Simulation summary

## Si: the Si(001) surface with 1 As, 1 P, 1 Si and 2 H added, structure bbb250
PBEsol results
energy from the start: -1.53 eV

## HfO2: monoclinic HfO2 with 1 N and 1 H added, structure 05db5f
PBEsol results
energy from the start: -1.22 eV